Computed values

With PBEsol ΔSCF on r2SCAN+rVV10 geometries, we obtain for a Si atom (in H3OSi; bonded to 2 H and O, and to 3 Cu of the surface) of reacted SiH3(OH) (split into H3OSi (on Cu) and H (on Cu)) on clean (111) surface of copper (surface coverage 1.14 nm⁻²) (remark: not checked against measurements; other products may be lower) a core-level Si 2p3/2 binding-energy shift (relative to Si bonded to 3 H and O in gaseous SiH3(OH), after adding the adsorbate-free surface's work function) of -2.53 eV.

Calculations on a Si atom (bonded to 4 F, and to O of the surface) of intact adsorbed SiF4 on clean (101) face of TiO$_{2}$ in the anatase structure (surface coverage 0.86 nm⁻²) with HSE06 ΔSCF on r2SCAN+rVV10 geometries (remark: not checked against measurements; at best metastable, as a reacted form is lower) yield a core-level Si 2p3/2 binding-energy shift (relative to Si bonded to 4 F in gaseous SiF4) of -2.63 eV.

Calculations on a Si atom (bonded to 2 H and 2 N) of intact adsorbed SiH2(NHtBu)2 on bare Si(100) slab with p(2×2) dimer buckling (surface coverage 0.42 nm⁻²) with HSE06 ΔSCF on r2SCAN+rVV10 geometries (remark: not checked against measurements; at best metastable, as a reacted form is lower) yield a core-level Si 2p3/2 binding-energy shift (relative to Si bonded to 2 H and 2 N in gaseous SiH2(NHtBu)2) of 0.20 eV.

With RPBE ΔSCF on r2SCAN+rVV10 geometries, we obtain for a Si atom (bonded to 4 O, and to N of the surface) of intact adsorbed Si(OEt)4 on clean, distorted cubic TaN(100) surface (surface coverage 0.65 nm⁻²) (remark: not checked against measurements; the thin slab distorts; the surface is metastable, as it has a lower form; the slab is probably too thin, so it may be 0.4 eV off; the hole is probably overscreened in this small cell) a core-level Si 2p3/2 binding-energy shift (relative to Si bonded to 4 O in gaseous Si(OEt)4, after adding the adsorbate-free surface's work function) of -1.11 eV.

Calculations on a Si atom (in C4H13N2Si; bonded to H and 2 N, and to O of the surface) of the adsorbed product of the step O-H* + SiH(NMe2)3 → O-SiH(NMe2)2* + HNMe2 on Ge(100)-(2×1) with one OH and one H coadsorbed on each dimer in a non-alternating arrangement along the row (surface coverage 0.78 nm⁻²) with PBEsol ΔSCF on r2SCAN+rVV10 geometries (remark: not checked against measurements; the product may have lower forms) yield a core-level Si 2p3/2 binding-energy shift (relative to Si bonded to H and 3 N in gaseous SiH(NMe2)3) of -0.47 eV.

Calculations on a Si atom (in C3H9Si; bonded to 3 C, and to O of the surface) of reacted SiMe3Cl (split into C3H9Si (on O) and Cl (on Al)) on Al$_{2}$O$_{3}$ (amorphous, bare surface) (surface coverage 0.90 nm⁻²) with HSE06 ΔSCF on r2SCAN+rVV10 geometries (remark: not checked against measurements; one small patch, and a learned potential made the glass; other products may be lower) yield a core-level Si 2p3/2 binding-energy shift (relative to Si bonded to 3 C and Cl in gaseous SiMe3Cl) of -0.27 eV.

Calculations on a Si atom (in C3H9Si; bonded to 3 C, and to Rh of the surface) of the adsorbed product of the step SiMe3(NMe2) → SiMe3* + NMe2* on bare Rh(111) (coverage 1.01 per nm²) with RPBE ΔSCF on r2SCAN+rVV10 geometries (remark: not checked against measurements; the product may have lower forms) yield a core-level Si 2p3/2 binding-energy shift (relative to Si bonded to N and 3 C in gaseous SiMe3(NMe2), after adding the adsorbate-free surface's work function) of -1.72 eV.